First-principles data

Crystal  Case  Theory  Remark  Energy of the transition state relative to the neutral passivated site alone and an electron at the conduction edge of Si0.75Ge0.25 [eV]
Si dangling bond (back-bonded to two Ge and one O) near the HfO2/SiO2/Si0.75Ge0.25(001) interface with Si0.75Ge0.25 strained to Si  0.4 Å into the Si0.75Ge0.25 from interface 4, the lower (001) face of Si0.75Ge0.25 against SiO2, total charge -1, reaction: Si-H → H in one of that atom's back bonds  HSE  one path at one site in one model; this method missed its lab check  2.30